Calculated properties

formula; space group; method; Y 4d orbital occupancy per atom; centre of gravity of the occupied Y 4d states with respect to the Fermi energy [eV]; Ag 4d orbital occupancy per atom; centre of gravity of the occupied Ag 4d states with respect to the Fermi energy [eV]; Au 5d orbital occupancy per atom; centre of gravity of the occupied Au 5d states with respect to the Fermi energy [eV]
Y-Ag-Au-Al compound YAg2Au4Al; R-3m; DFT (r2SCAN); 2.2; -3.15; 9.8; -4.92; 9.7; -4.96